First-principles data

Task: estimate the r2SCAN meta-GGA result for triclinic Cu3ZnF8 (P1).
Answer: first-order pressure coefficient of the electronic gap -22.7 meV/GPa, calculated band gap volume deformation potential 0.76 eV, calculated rate of change of the minimum vertical gap with the natural logarithm of volume 0.83 eV, d(log moment)/d(log volume) 0.06 and bulk modulus under hydrostatic loading 33.4 GPa

Task: estimate the r2SCAN meta-GGA result for tetragonal RbO2H2F (P-42_1m).
Answer: first-order pressure coefficient of the electronic gap 16.0 meV/GPa, calculated band gap volume deformation potential -0.38 eV, calculated rate of change of the minimum vertical gap with the natural logarithm of volume -0.52 eV and bulk modulus under hydrostatic loading 24.0 GPa

Q: What does r2SCAN+rVV10 give for C24H26N2O14Zn2 (P-1)?
A: The first-order pressure coefficient of the electronic gap is 10.4 meV/GPa, the calculated band gap volume deformation potential is -0.23 eV, the calculated rate of change of the minimum vertical gap with the natural logarithm of volume is -0.68 eV and the bulk modulus under hydrostatic loading is 22.2 GPa.

Task: estimate the r2SCAN+rVV10 result for monoclinic C8H8CuN6O4 (P2_1/c).
Answer: first-order pressure coefficient of the electronic gap -65.6 meV/GPa, calculated band gap volume deformation potential 1.11 eV, calculated rate of change of the minimum vertical gap with the natural logarithm of volume 0.75 eV and bulk modulus under hydrostatic loading 17.0 GPa